Computed values

O vacancy near the interface of amorphous SiO2 on monolayer MoS2, 2.5 Å into the amorphous SiO2 from interface 1, total charge 0, reaction: Si-Si + NH3 → Si-NH2 + H-Si
functional: r2SCAN+rVV10 + harmonic transition-state theory
remark: one path at one site in one model; only H's modes are counted, with one too many at the saddle; no tunnelling; not checked against measurements
kinetic isotope effect on the forward rate, hydrogen over deuterium (at 125 °C): 1.0
kinetic isotope effect on the forward rate, hydrogen over deuterium (at 400 °C): 1.0
kinetic isotope effect on the reverse rate, hydrogen over deuterium (at 125 °C): 0.5
kinetic isotope effect on the reverse rate, hydrogen over deuterium (at 400 °C): 0.7